With HSE06 on r2SCAN geometries, we obtain for an O atom (bonded to 1 In and 2 Ga; to 2 In and 1 Ga without the defect; 2.48 Å from the defect) at an O vacancy holding two H (charge +2; as one H on metal and a hydroxyl; the missing O was bonded to 1 In, 1 Ga and 2 Zn; nearest metals Ga at 1.8 Å, Zn at 2.1 Å, In at 2.3 Å, Zn at 2.5 Å and Zn at 3.3 Å) in non-crystalline InGaZnO4 formed by cooling at 270 kelvin per picosecond (remark: such values missed their lab check; a learned potential made the glass) a ¹⁷O C_Q of 4.83 MHz.